compound & symmetry & case & theory & result \\
\hline
Zr$_{2}$Ti$_{2}$VN$_{5}$ & R-3m, rhombohedral & - & HSE & DOS within ~0.4 eV of E$_{F}$ 0.376 states/eV per atom \\
ordered Cs$_{0.5}$Rb$_{0.5}$LaO$_{2}$ & P-6m2, hexagonal & (11-20) slab, 3.7 Å thin film & r²SCAN & conduction band minimum below the vacuum level 0.68 eV \\
CaRhSi & P4/nmm, tetragonal & (101) slab, 14.0 Å thin film & HISS & electron work function 4.33 eV \\
Nb$_{3}$Te$_{4}$ & P6$_{3}$/m, hexagonal & Cd$_{\mathrm{Nb}}$ center, 1 of 18 replaced & SevenNet-0 (machine-learned potential) & substitutional energy 1.12 eV \\